When the reaction H2S(g) → SH* + H* (dissociative adsorption) at two atoms of one trimer (bare As and bare As) on (2×2) reconstruction of clean GaAs(111)B (1.66 nm² slab cell) is calculated with r2SCAN+rVV10 (remark: other bonds change too), the S-As bond length of the newly formed bond in the product is 2.31 Å and the H-As bond length of the newly formed bond in the product is 1.51 Å.
When gaseous TaCl5(NHMe2) (name: pentachloro(dimethylamine)tantalum) is calculated with binary-encounter-Bethe (BEB) theory on G0W0 levels//ωB97X-D3(BJ) (remark: not checked against measurements), the electron-impact TICS at 12 eV is 0.608 Å², the electron-impact TICS at 15 eV is 4.26 Å², the electron-impact TICS at 20 eV is 11.6 Å², the electron-impact TICS at 30 eV is 21.4 Å², the electron-impact TICS at 50 eV is 29.1 Å² and the electron-impact TICS at 70 eV is 30.4 Å².
We ran PBE0-D3(BJ) on r2SCAN+rVV10 geometries on the reaction Si-O + HCl → Si-Cl + H-O of one molecule with one Si-O bond in vitreous Zn<sub>2</sub>SiO<sub>4</sub> (at one 1.66 Å bond picked for a low transition state and for a low product, with the attacked Si bonded to 4 O, and the leaving O to 1 Si and 2 Zn at angles of 125° and 130° to the bond) (remark: a learned potential made the glass; the molecule splits at another bond first) and found that its calculated Γ–Γ gap of the periodic cell in the product configuration is 4.77 eV.
When the recoil ejection of O from the surface of initially clean Al(110) surface with O at a coverage of 4.4 × 10¹⁴ cm⁻² (single recoil event of 10.63 eV, outermost O knocked outward at 0° to the surface normal, 2 O-Al bonds to the substrate, 0.90 nm² supercell at 0 K) is calculated with r2SCAN molecular dynamics, the rise in potential energy 62.41 fs into the simulation is 8.81 eV, the rise in potential energy 79.08 fs into the simulation is 9.29 eV and the rise in potential energy 100.08 fs into the simulation is 9.58 eV.
When substitutional cobalt on the aluminum site in α-Al<sub>2</sub>O<sub>3</sub> (-2 charge state, S = 1, near-C3 symmetry) is calculated with r2SCAN on HSE06 geometries, the total aluminum spin population is 0.00 electrons, the total cobalt spin population is 1.86 electrons and the total oxygen spin population is 0.14 electrons.
When the reaction O-H* + SiH3Cl → O-SiH3* + HCl (first ligand exchange) on hydroxylated m-HfO<sub>2</sub>(-111) with 2.3 terminal and 2.3 bridging OH per nm² (periodic cell with a 1.31 nm² cross section) is calculated with HSE06-D3(BJ)//r2SCAN+rVV10, the calculated band gap of the thin slab before the reaction step (surface states included) is 5.93 eV, the E<sub>HOMO</sub> (slab, vs. vacuum, before reaction) is -7.75 eV and the position of the initial slab's lowest empty electronic state relative to E<sub>vac</sub> is -1.82 eV.
When a complex of substitutional gallium on the silicon site and substitutional magnesium on the silicon site in quartz (SiO<sub>2</sub>) (P3<sub>2</sub>21, No. 154) (most stable geometry for each charge state) is calculated with HSE06 hybrid DFT (remark: the pair may not be bound; the supercell may bias an open shell's anisotropy; not checked against measurements), the lowest of the three principal elastic dipole components, charge -2, Fermi level pinned to the VBM (positive = lattice dilation) is 1.2 eV, the middle eigenvalue of the elastic dipole tensor, charge state -2, E<sub>F</sub> at the valence band maximum (positive for lattice expansion) is 3.6 eV and the largest principal value of the elastic dipole tensor in charge state -2 with the Fermi level at the VBM (positive for lattice expansion) is 9.5 eV.
When the decomposition of Si<sub>3</sub>H<sub>8</sub>* to SiH<sub>3</sub>SiH<sub>2</sub>* + SiH<sub>3</sub>* on acac-covered Ni/Si-terminated NiSi(111) at 1.9 acac/nm² (1.54 nm² cell, acac: acetylacetonate) is calculated with optB88-vdW//rev-vdW-DF2 (remark: the same calculation in rev-vdW-DF2 missed its lab check on clean surfaces' barriers; the surface itself rearranges; only an estimate, as no saddle converged), the E<sub>a</sub>,rev (from separately adsorbed products) is 2.18 eV and the transition-state energy referenced to the vapor-phase reactant is 0.38 eV.
When the gas-phase silylation Ru(Me-amd)2(CO)2 + SiH2Cl2 → Ru(Me-amd)(SiHCl2)(CO)2 + HMe-amd (HMe-amd: N,N'-dimethylacetamidine, Me-amd: N,N'-dimethylacetamidinate) is calculated with transition-state theory with Eckart tunneling on ωB97M-V//ωB97X-D3(BJ) (remark: not checked against measurements; part of the path wasn't followed, so the barrier may be higher), the log10 of the reaction efficiency k/k<sub>coll</sub> at 100 °C in the high-pressure limit is -14.2, the log10 of the reaction efficiency k/k<sub>coll</sub> at 200 °C in the high-pressure limit is -12.7, the log10 of the reaction efficiency k/k<sub>coll</sub> at 300 °C in the high-pressure limit is -11.7 and the log10 of the reaction efficiency k/k<sub>coll</sub> at 400 °C in the high-pressure limit is -11.0.
When an O atom (neighbours Ga at 1.98 Å (which has 4 O), Ga at 2.08 Å (5 O), In at 2.24 Å (5 O), In at 2.29 Å (5 O); 2.19 Å from the defect) at an O vacancy (charge +2; the missing O was bonded to 2 In and 1 Ga; nearest metals In at 2.3 Å, Ga at 2.3 Å, In at 2.4 Å, Ga at 3.2 Å and In at 3.4 Å) in a-In-Ga-O (cation ratio In:Ga = 3:1) is calculated with LAK with a full core hole on r2SCAN geometries (remark: such values missed their lab check; a learned potential made the glass; includes a lasting rearrangement of the glass), the O K-edge NEXAFS onset shift referenced to the same atom without the defect is -0.28 eV and the ΔE<sub>centroid</sub> (O K-edge XAS, relative to the same atom without the defect) is -0.39 eV.
When an O atom (bonded to 4 Ga; 2.47 Å from the defect) at interstitial H (charge -1; as H on metal; nearest metals Ga at 1.7 Å, Ga at 1.8 Å, Ga at 2.7 Å, Ga at 3.2 Å and Ga at 3.2 Å) in amorphous In-Ga oxide (In:Ga = 1:5) is calculated with LAK on r2SCAN geometries (remark: such values missed their lab check; a learned potential made the glass; usually not the lowest form at this charge), the ¹⁷O quadrupolar coupling constant C_Q is 2.09 MHz.
When a complex of substitutional silicon on the gallium site and substitutional titanium on the gallium site in beta-Ga<sub>2</sub>O<sub>3</sub> (charge +1, spin 1/2, on the Ga site with 4 O at a mean 1.84 Å and the Ga site with 6 O at a mean 2.00 Å, about Cs symmetry, nucleus: O with 2 Ga at 1.85 Å and 1 Ti at 1.96 Å, 1.96 Å from the atom with the most spin) is calculated with DD-PBE0 on HSE06 geometries, the isotropic hyperfine parameter a for ¹⁷O is 4.06 MHz, the anisotropic ¹⁷O hyperfine coupling constant b (A∥ = a + 2b) is 0.52 MHz, the electric quadrupole interaction constant eQV_zz/h of O-17 is 5.14 MHz and the Voronoi atomic spin population ρ is -0.004 electrons.
We ran a mean-field microkinetic model on r2SCAN+rVV10//rev-vdW-DF2 (worse than guessing on published processes) on thermal atomic layer deposition of Co on Co(0001) using Co<sub>2</sub>(CO)<sub>8</sub>, O<sub>2</sub> and NH<sub>3</sub>, pulsed in that order (doses: 10 Pa for 2 s then 100 Pa for 10 s then 100 Pa for 10 s, with 5 s purges) (remark: this model missed its lab check; the model has no sink for the precursor's carbon, so any that stays limits growth; unlimited, CVD-like growth from an endless supply of gas, with solid C favoured) and found that its net Co GPC at 200 °C is 39000 atoms/nm², its net Co GPC at 300 °C is 170000 atoms/nm² and its net Co GPC at 400 °C is 160000 atoms/nm².
We ran HSE06 hybrid DFT on substitutional ruthenium on the tin site in rutile SnO<sub>2</sub> (charge +1, spin 3/2, about D2h symmetry, nucleus: O with 3 Sn at 2.06 to 2.07 Å, 4.25 Å from the atom with the most spin, mean of 8 alike) and found that its isotropic hyperfine parameter a for ¹⁷O is -0.33 MHz, its anisotropic ¹⁷O hyperfine coupling constant b (A∥ = a + 2b) is -0.29 MHz, its electric quadrupole interaction constant eQV_zz/h of O-17 is 6.66 MHz, its asymmetry parameter η is 0.16, its Voronoi atomic spin population ρ is 0.003 electrons and its spin-up minus spin-down p occupation in the atom's PAW sphere is 0.003 electrons.
We ran r2SCAN + a Boltzmann size-effect model on orthorhombic Lu<sub>2</sub>Ni<sub>2</sub>Al (Immm, No. 71) (single-crystalline, (101) top surface, I ∥ [11-1], specularity parameter p = 0 at all surfaces) (remark: not checked against measurements; its bulk resistivity comes from a calculation that missed its lab check) and found that its ρ(295 K) of a square wire, w = h = 5 nm is 59.9 μΩ-cm, its ρ(295 K) of a square wire, w = h = 10 nm is 42.6 μΩ-cm and its ρ(295 K) of a square wire, w = h = 20 nm is 33.9 μΩ-cm.
We ran DFT-LDA on HfO<sub>2</sub> in the tetragonal P42/nmc phase with 12.5% titanium substitution on the cation sublattice (polar-phase (111) in-plane lattice, ε<sub>∥</sub> = -2%, this phase in its lowest-energy epitaxial orientation, single quasirandom Hf<sub>28</sub>Ti<sub>4</sub>O<sub>64</sub> supercell) (remark: not checked against measurements; the tetragonal cell is distorted, and is tetragonal only on average) and found that its largest of the three pseudocubic cell lengths is 5.118 Å.